Computed values

| Formula | Space group | System | Functional | Remark | Result |
|---|---|---|---|---|---|
| bixbyite In2O3 | Ia-3 | interstitial F | HSE06 hybrid DFT | a lower state may be missing; the carriers may be the host's own; a charge may not be stable; a further charge may be stable; this method missed its lab check | highest stable charge 1 e |
| amorphous In-Zn-O with In:Zn = 1:1 | - | O atom (bonded to 3 In and 1 Zn; to 3 In and 2 Zn without the defect; 3.13 Å from the defect) at an O vacancy (charge +2; the missing O was bonded to 4 In; nearest metals In at 2.1 Å, In at 2.3 Å, In at 2.6 Å, In at 2.7 Å and Zn at 3.0 Å) | r2SCAN meta-GGA | such values missed their lab check; a learned potential made the glass; includes a lasting rearrangement of the glass | quadrupole coupling C_Q of ¹⁷O 2.82 MHz; field-gradient asymmetry η 0.62 |
| alpha-alumina | R$\bar{3}$c | aluminum monovacancy adjacent to substitutional nitrogen on the oxygen site (VAl–NO), ground-state structure at each charge state q | HSE06 hybrid DFT | the supercell may bias an open shell's anisotropy; not checked against measurements | slope of the formation energy with tensile biaxial strain in the (001) plane (charge -1, Fermi level at the valence band top) -206 meV/%; slope of the formation energy with tensile strain under uniaxial stress along [100] (charge -1, Fermi level at the valence band top, minimum over orientations) -105 meV/%; slope of the formation energy with tensile strain under uniaxial stress along [100] (charge -1, Fermi level at the valence band top, maximum over orientations) -13 meV/% |
| Mo-doped polar orthorhombic (Pca2_1) ZrO$_{2}$ with Mo on 6.25% of the cation sites and compensating vacancies on 3.12% of the cation sites | - | 0 GPa, one Zr$_{29}$Mo$_{2}$O$_{64}$ quasirandom supercell, spatially uniform +P to −P switching, cross-plane oxygen motion through Pbcm | r2SCAN+rVV10 | - | volume per cation site (at the transition state) 32.96 Å³; calculated band gap (at the transition state) 2.09 eV |
| PF$_{2}$O(ads) → PFO(ads) + F(ads) on the Ru(0001) surface | - | - | RPBE//rev-vdW-DF2 | - | activation barrier from the adsorbed reactant 0.90 eV |
| a free-standing (110) film of 4 cation layers cut from rutile (P42/mnm) GeO2 | - | 2×1 cell, with 1 NH3 taken up on each face per 36 Å² cell | r2SCAN+rVV10 | not checked against measurements | change from the bulk in the spacing between cation layers 1 and 2 (counted from the surface, mean of both faces) 0.6 %; change from the bulk in the spacing between cation layers 2 and 3 (counted from the surface, mean of both faces) 0.5 % |
| amorphous In-Ga-Zn-O (In:Ga:Zn = 1:1:2) | - | O atom (bonded to 1 Ga and 2 Zn at 1.81 to 1.93 Å), quenched structure 6, no defects | r2SCAN meta-GGA | such values missed their lab check; a learned potential made the glass | quadrupole coupling C_Q of ¹⁷O 4.36 MHz; field-gradient asymmetry η 0.68 |
| the reaction CH3C(N)NC(CH2)CH2O* + O* → CH3C(N)NC(CH2)CHO* + OH* on Cu(111) | - | - | optB88-vdW//rev-vdW-DF2 | the same calculation in rev-vdW-DF2 missed its lab check | activation barrier from the separately adsorbed reactants 1.18 eV |
| amorphous In-Ga-Zn-O (In:Ga:Zn = 1:3:6) | - | Ga atom (bonded to 4 O; 3.97 Å from the defect) at interstitial H (charge -1; as H on metal; nearest metals Zn at 1.7 Å, In at 1.9 Å, Zn at 2.8 Å, Zn at 2.9 Å and Zn at 3.2 Å) | r2SCAN meta-GGA | such values missed their lab check; a learned potential made the glass; usually not the lowest form at this charge | quadrupole coupling C_Q of ⁷¹Ga -8.4 MHz; field-gradient asymmetry η 0.10 |
| pristine surface of amorphous InGaZnO$_{4}$ | - | surface In atom (bonded to 4 O, and to C of the adsorbate; 1.1 Å below the adsorbate-free surface's top heavy atom) beside intact adsorbed AlMe3, θ = 0.86 nm⁻² | PBEsol ΔSCF on r2SCAN+rVV10 geometries | its lab check passed, but had no case like this; one small patch, and a learned potential made the glass; at best metastable, as a reacted form is lower | core-level In 3d5/2 binding-energy shift (relative to the substrate's own line) 0.03 eV |
| peroxide O-O dimer (self-trapped holes, defect charge +2) in amorphous In-Zn-O (1:2 In:Zn) | - | on atoms within a few Å of an O site at the top of the valence band, originally bonded to Zn at 1.92 Å, Zn at 1.94 Å, In at 2.09 Å, Zn at 2.10 Å, Fermi level at the conduction band minimum, against the perfect film | DD-PBE0 | a learned potential made the glass; not checked against measurements, and a related check on crystals missed; one site in one model | formation energy (charge +2) 3.48 eV |
| loss of a C atom from CH$_{3}$C(C)C* to the Rh(111) surface, leaving CH$_{3}$CC* + C* | - | - | rev-vdW-DF2 | this method missed its lab check | activation barrier from the adsorbed reactant 1.07 eV |
| a free-standing (001) film of 2 cation layers cut from tetragonal (P42/nmc) ZrO2 | - | indexed on a 3.6 × 3.6 × 5.2 Å cell, with 2 × (O replaced by 2 F) on each face per 26 Å² cell | HSE06 on r2SCAN+rVV10 geometries | not checked against measurements | energy of the crystal that it was cut from relative to the bulk monoclinic (P21/c) phase 95.3 meV per cation |
| F-terminated α-quartz SiO$_{2}$(0001) (9.7 F/nm²) | - | etch step (*O)SiF3 + HF(g) → *OH + SiF4(g) (HF breaking the last Si-O back bond; once the site has reacted with 1 HF), 1.44 nm² slab model | HSE06-D3(BJ)//r2SCAN+rVV10 | one edge is a state of the slab's back | calculated gap of the thin slab with its surface states (before the step) 7.74 eV; highest occupied level of the slab (before the step, relative to vacuum) -10.19 eV; lowest unoccupied level of the slab (before the step, relative to vacuum) -2.46 eV; calculated gap of the thin slab with its surface states (at the transition state) 7.70 eV; calculated gap of the thin slab with its surface states (after the step, with any gaseous product gone) 7.43 eV; highest occupied level of the slab (after the step, with any gaseous product gone, relative to vacuum) -9.87 eV |
| methylated silica glass (SiCOH) with equal numbers of methyl groups and Si atoms (simulation cell Si$_{22}$C$_{22}$O$_{33}$H$_{66}$) | - | one N2 molecule, diffusion bottleneck in a single cell, its center 1.81 Å from the closest atom of the guest-free glass, closest contact d(N–H) = 2.46 Å | r2SCAN+rVV10 | not checked against measurements; the glass is a bond-switching model; one of the path's saddles is unconfirmed, so the barrier may be too low | barrier to permeation (highest point of the easiest path through the glass, relative to the free gas) 0.17 eV; barrier to diffusion (highest point of the easiest path through the glass, relative to the lowest site) 0.39 eV; zero-point correction to the barrier to permeation 0.04 eV |
| ordered Hf$_{0.5}$Zr$_{0.5}$O$_{2}$ | Pc | interstitial oxygen (O$_{\mathrm{i}}$), polar orthorhombic phase, Hf and Zr in alternate (001) planes, charge -1, spin 1/2, about C1 symmetry, nucleus: Zr with 8 O at 2.07 to 2.51 Å, 2.11 Å from the atom with the most spin | PBEsol on HSE06 geometries | this charge is never the stable one; the isotropic part is numerically unsure by about 3 MHz; the isotropic part lacks core polarization | isotropic ⁹¹Zr hyperfine coupling a 12.1 MHz |
| gaseous Hf(OtBu)4 | - | name: tetrakis(tert-butoxo)hafnium | binary-encounter-Bethe (BEB) theory on Hartree-Fock orbitals with an ωB97M-V threshold | not checked against measurements; Hartree-Fock's electronic state may differ from DFT's | peak total electron-impact ionization cross section 51.3 Å²; electron energy at the peak of the ionization cross section 80 eV |
| isolated neutral Cl–Mo atom pair | - | lowest state found, referenced to the free atoms | scalar-relativistic CCSD(T) | not checked against measurements | interaction energy (1.3 Å apart) 30.28 eV; interaction energy (1.4 Å apart) 18.87 eV; interaction energy (1.5 Å apart) 11.14 eV; interaction energy (1.6 Å apart) 5.947 eV; interaction energy (1.8 Å apart) -0.206 eV; interaction energy (2 Å apart) -2.813 eV |
| otherwise Cl-covered Si(001)-2×1 | - | reaction GeH4(g) → GeH3* + H* (dissociative adsorption) at the two atoms of one dimer (bare Si and bare Si), 2.36 nm² cell | r2SCAN+rVV10 | not checked against measurements | adsorption energy before reaction (negative if bound) -0.60 eV; reaction energy (from the separated reactants to the product) -2.55 eV |
| abstraction reaction SiH$_{3}$Cl + H → SiH$_{3}$ + HCl in the gas phase | - | - | transition-state theory with Eckart tunneling on r2SCAN-D4//ωB97X-D3(BJ) | a lower saddle may exist | log10 of the rate constant in cm³ molecule⁻¹ s⁻¹ (100 °C, high-pressure limit) -17.6; log10 of the rate constant in cm³ molecule⁻¹ s⁻¹ (200 °C, high-pressure limit) -16.1; log10 of the rate constant in cm³ molecule⁻¹ s⁻¹ (300 °C, high-pressure limit) -15.0; log10 of the rate constant in cm³ molecule⁻¹ s⁻¹ (400 °C, high-pressure limit) -14.3 |
| gas-phase dissociative attachment (e + MgBr(NH$_{2}$) → NH$_{2}$⁻ + MgBr) | - | - | r2SCAN-D4//ωB97X-D3(BJ) | not checked against measurements | thermochemical threshold energy at 0 K 2.76 eV |
| the gas-phase dissociation SiHMeCl2⁻ → SiHMeCl + Cl⁻ | - | - | ωB97M-V//ωB97X-D3(BJ) | not checked against measurements; the ion is at best metastable | dissociation energy at 0 K 1.33 eV |
| clean (100) surface of TiN | - | HfCl4 adsorbed on a full inhibitor layer of ethanol (bound by EtOH → C2H5O* + ½ H2; 6.7 per nm²), 1.78 nm² supercell, gas pressure 10 Pa | transition-state theory on optB88-vdW//r2SCAN+rVV10 | not checked against measurements; with estimated vibrations | log10 of the equilibrium fractional coverage by the intact molecule, ignoring reactions (250 °C) -8.8 |
| interstitial H in amorphous In-Ga-Zn oxide (In:Ga:Zn = 1:3:2) | - | 168-atom sample no. 8, Fermi level at the conduction band minimum, against ½H2 | HISS | a learned potential made the glass; not checked against measurements; includes a lasting rearrangement of the glass | formation energy at the most stable site (charge -1, as a hydroxyl beside two trapped electrons) -0.92 eV |
| Y-doped polar orthorhombic ZrO$_{2}$ (Pca2₁) with Y on 12.5% of cation sites and charge-compensating vacancies on 3.12% of O sites | - | (111) film, 0% biaxial strain, Zr$_{28}$Y$_{4}$O$_{62}$ SQS cell, single domain, axis 1 = long axis, axis 3 ∥ P (fluorite reference) | DFT (PBEsol) | not checked against measurements; a more distorted form of the stress-free polar phase is lower | piezoelectric constant d33,f of a clamped film (along its normal) -0.42 pm/V |
| NiSi | Pnma | Si on Ni's site | RPBE + dilute-defect thermodynamics | not checked against measurements | effective formation energy at low temperature (stoichiometric crystal) 2.21 eV |
| (Al, Ta) co-doped rutile TiO$_{2}$ with 1 Al and 1 Ta on Ti sites in 8 formula units | - | lowest in energy of the configurations sampled, (110) film fully strained on MoO$_{2}$, Cm structure, undistorted rutile axes a ≤ b, monodomain at 0 K with strain held fixed | DFT (PBEsol) | the same calculation in r2SCAN+rVV10 missed its lab check; for one orientation of the dopants; the cell is polar, so this may be a frozen ferroelectric's response; undoped rutile TiO2 comes out much too soft | permittivity between fields of ±1 MV/cm (normal to the film) 93.0; polarization induced by 1 MV/cm (normal to the film) 8.15 μC/cm²; energy density stored at 1 MV/cm (normal to the film) 3.76 J/cm³ |
| one Sn atom on unsupported monolayer h-BN with a four-atom pore (one B and its three neighbours missing) | - | adatom binding site, substrate supercell of 68 atoms | r2SCAN+rVV10 | - | highest filled level relative to the vacuum (on the atom's side) -3.86 eV; lowest empty level relative to the vacuum (on the atom's side) -2.78 eV |
| amorphous In-Ga-Zn-O (In:Ga:Zn = 4:1:1) | - | metal atom (of those within 4 Å) whose 1s level changes most at an O vacancy (charge +2) | HSE06 on r2SCAN geometries | such values missed their lab check, which had only other elements; a learned potential made the glass; most sites include a lasting rearrangement of the glass | size of the quadrupole coupling C_Q of ¹¹⁵In (mean over 13 sites where that is In) 246 MHz; size of the quadrupole coupling C_Q of ¹¹⁵In (lowest of 13 sites where that is In) 99 MHz; size of the quadrupole coupling C_Q of ¹¹⁵In (highest of 13 sites where that is In) 413 MHz; scatter (1σ) of the size of the quadrupole coupling C_Q of ¹¹⁵In (over 13 sites where that is In) 90 MHz |
| initially bare β-Si3N4(10-10), after adsorbing 4.5 HF per nm² | - | removal of one surface atom as NH3(g), 1.32 nm² cell | rev-vdW-DF2//r2SCAN+rVV10 | not checked against measurements; a rebuilt layer, which a real surface needn't reach; an upper bound | removal energy (at the easiest site found, with any ligands taken from the surface) 6.47 eV |
| elementary step CH$_{2}$NH$_{2}$* + * → CH$_{2}$* + NH$_{2}$* on Al-terminated RuAl(100) | - | - | rev-vdW-DF2 | this method missed its lab check; a stray imaginary mode, so a lower structure may lie near | activation barrier from the adsorbed reactant 1.43 eV |
| monoclinic gallium oxide | - | substitutional antimony on the gallium site (SbGa), oct. Ga site, charge state 0 | r2SCAN + T-matrix | not checked against measurements | resonant phonon-scattering frequency 1.5 THz |